Q: What does DFT (PBEsol) give for TaNb$_2$C$_3$(001) surface (#139) (20.0 Å thick)?
A: The E$_{vac}$ − E$_F$ is 3.69 eV.

Q: What does vdW-DF-C09 give for RuCo$_4$(001) surface (#12) (5.3 Å thick)?
A: The E$_{vac}$ − E$_F$ is 4.13 eV.